Simulation summary

Formula; Symmetry; Case; Method; Remark; Result
W; Im-3m; ordered alloy with Ca on 1 of 16 W sites, neutral W15Ca cell of symmetry Pm-3m, in tension along [100], other stresses relaxed; r²SCAN; -; "lateral strain normal to both the tensile axis and [010] at 15% elongation -4.3 %; lateral strain normal to both the tensile axis and [010] at 17.5% elongation -5.1 %"
amorphous In-Ga-Zn oxide (In:Ga:Zn = 4:1:1); -; O atom (bonded to 1 In, 1 Ga and 1 Zn at 1.83 to 2.12 Å), defect-free, quenched sample 7; r²SCAN with semicore states; "such values missed their lab check; a learned potential made the glass"; ¹⁷O QCC (C_Q) 2.96 MHz